Within RPBE//rev-vdW-DF2, the reaction Ru(Me-amd)2(CO)2* → Ru(Me-amd)2(CO)* + CO* on Ru/Si-terminated CsCl-type RuSi(110) (Me-amd: N,N'-dimethylacetamidinate) (remark: no saddle, as the path falls straight to the products) is found to have an energy of the highest point on the proposed path relative to the gas-phase reactant of 1.62 eV.
Within r²SCAN+rVV10//rev-vdW-DF2, the reaction Al(CH3CH(CH2)CH3)3* → Al(CH3CH(CH2)CH3)2* + CH3CH(CH2)CH3* on Al-terminated θ-CuAl2(001) precovered with 15.9 Al per nm² (A = 1.83 nm²) (remark: the same calculation in rev-vdW-DF2 missed its lab check on clean surfaces' barriers; the surface itself rearranges; no saddle was found on the path) is found to have an energy of the highest point on the proposed path relative to the gas-phase reactant of -1.39 eV.
the loss of one H atom from adsorbed SiH2Cl2 to the Co(0001) surface, leaving SiHCl2* and H* was studied in optB88-vdW//rev-vdW-DF2 (remark: the same calculation in rev-vdW-DF2 missed its lab check; it probably has a faster way to split; no saddle was found on the path; a reactant or product has no intact minimum; further bonds break past the saddle), where its energy of the highest point on the proposed path relative to the gas-phase reactant equals -0.41 eV.
the decomposition of *O2 to 2 *O over PtSi(011) with Si termination (axis convention b < a < c) was studied in rev-vdW-DF2 (remark: this method missed its lab check; it probably has a faster way to split; no saddle, as the path falls straight to the products; a reactant or product has no intact minimum), where its energy of the highest point on the proposed path relative to the gas-phase reactant equals -2.75 eV.
Within r²SCAN+rVV10//rev-vdW-DF2, the reaction SiCl3I* → SiCl3* + I* on Sc/Si-terminated ScSi(010) (axes c < a < b) (remark: the same calculation in rev-vdW-DF2 missed its lab check; it probably has a faster way to split; no saddle, as the path falls straight to the products; a reactant or product has no intact minimum) is found to have an energy of the highest point on the proposed path relative to the gas-phase reactant of -3.33 eV.
Within RPBE//rev-vdW-DF2, the reaction Zn(Me-amd)(C2H5)* → Zn(C2H5)* + Me-amd* on Ru(0001) (Me-amd: N,N'-dimethylacetamidinate) (remark: no saddle, as the path falls straight to the products; a reactant or product has no intact minimum) is found to have an energy of the highest point on the proposed path relative to the gas-phase reactant of -0.98 eV.
Within RPBE//rev-vdW-DF2, the reaction MoOCl4* → MoCl4* + O* on Mo(110) precovered with 10.7 H per nm² (1.12 nm² cell) (remark: the layer rearranges into a higher form than its reference, and a lower one may exist; no saddle, as the path falls straight to the products) is found to have an energy of the highest point on the proposed path relative to the gas-phase reactant of -1.95 eV.
the loss of one Cl atom from adsorbed Zn(C2H5)Cl to the Ni(111) surface, leaving Zn(C2H5)* and Cl* was studied in RPBE//rev-vdW-DF2 (remark: no saddle, as the path falls straight to the products; a reactant or product has no intact minimum), where its energy of the highest point on the proposed path relative to the gas-phase reactant equals -0.60 eV.
Within rev-vdW-DF2, the dissociation step *I2 → 2 *I on the (110) facet of NiAl terminated by both Al and Ni (remark: this method missed its lab check; no saddle, as the path falls straight to the products; a reactant or product has no intact minimum) is found to have an energy of the highest point on the proposed path relative to the gas-phase reactant of -2.54 eV.
Within optB88-vdW//rev-vdW-DF2, the loss of one H atom from adsorbed SiH2F2 to the Ir(111) surface, leaving SiHF2* and H* (remark: the same calculation in rev-vdW-DF2 missed its lab check; it probably has a faster way to split; no saddle, as the path falls straight to the products; a reactant or product has no intact minimum) is found to have an energy of the highest point on the proposed path relative to the gas-phase reactant of -1.23 eV.
the reaction SiH3F* → SiH2F* + H* on Rh(111) was studied in optB88-vdW//rev-vdW-DF2 (remark: the same calculation in rev-vdW-DF2 missed its lab check; it probably has a faster way to split; no saddle was found on the path; a reactant or product has no intact minimum; further bonds break past the saddle), where its energy of the highest point on the proposed path relative to the gas-phase reactant equals -0.19 eV.
the loss of one Br atom from adsorbed Al(CH3)2Br to the W(110) surface, leaving Al(CH3)2* and Br* was studied in optB88-vdW//rev-vdW-DF2 (remark: the same calculation in rev-vdW-DF2 missed its lab check; no saddle was found on the path; a reactant or product has no intact minimum), where its energy of the highest point on the proposed path relative to the gas-phase reactant equals -2.35 eV.
Within optB88-vdW//rev-vdW-DF2, the reaction Al(CH3CH(CH2)CH3)2(CH2CHCH2)* → Al(CH3CH(CH2)CH3)2* + CH2CHCH2* on Al/Co-terminated CoAl(110) (remark: the same calculation in rev-vdW-DF2 missed its lab check; no saddle, as the path falls straight to the products) is found to have an energy of the highest point on the proposed path relative to the gas-phase reactant of -2.97 eV.
Within r²SCAN+rVV10//rev-vdW-DF2, the loss of one I atom from adsorbed BH2I to the Cu(111) surface, leaving BH2* and I* (remark: the same calculation in rev-vdW-DF2 missed its lab check; no saddle, as the path falls straight to the products; a reactant or product has no intact minimum) is found to have an energy of the highest point on the proposed path relative to the gas-phase reactant of -1.85 eV.